DFT results

| Crystal | Case | Method | Remark | Length of the new Si-O bond in the product [Å] | Length of the new Si-Ti bond in the product [Å] |
|---|---|---|---|---|---|
| rutile-TiO2(110), adsorbate-free | reaction Si2Cl6 → SiCl3* + SiCl3* (dissociative adsorption; SiCl3 = trichlorosilyl), slab model with a 1.15 nm² lateral cell | r2SCAN+rVV10 | sensitive to the slab's thickness | 1.62 | 2.69 |